r2SCAN+rVV10 run on C11H10BrNO2 in P2_1, monoclinic finished: ΔE(VB1–VB2) = 0.00 eV